Ra2Sb2O7 [P-1] by HSE → calculated minimum direct energy gap 3.95 eV
MnIr2 intermetallic [Cmcm], (001) facet, slab: large by RPBE → H adsorption energy (RPBE) -0.50 eV, S adsorption energy (RPBE) -1.947 eV, ΔE_H* − ΔE_S* (RPBE) 1.45 eV
lanthanum bismuth telluride (La3BiTe2) [Cmmm] by r²SCAN → density 6.94 g/cm^3, E_compound − E_competing phases -1 meV per atom, cohesive energy 4.78 eV atom⁻¹, Fermi-level density of states 0.53 per eV per atom
SrAu2Sn2 intermetallic [P4/nmm] by r²SCAN → density 9.48 g/cm^3, E_compound − E_competing phases -31 meV per atom, cohesive energy 3.62 eV atom⁻¹, Fermi-level density of states 0.36 per eV per atom
Nb2MoO6 [P-31m] by r²SCAN+rVV10 → magnetic moment 0.0 Bohr magnetons per atom
zirconium diphosphide (102) [Pnma] by r²SCAN → r2SCAN E_ads(N2, molecular) -0.53 eV
hafnium silicide (Hf3Si) [P42/n], compare: mixture by LDA against the same mixture relaxed again → ΔE_LDA vs. competing-phase mixture 40 meV per atom
titanium nickelide [P-3] by r²SCAN → formation energy from the elements -0.4 eV atom⁻¹ [expt.: TiNi (CsCl type, Pm-3m): formation enthalpy -15.9 kcal/mol (298 K)]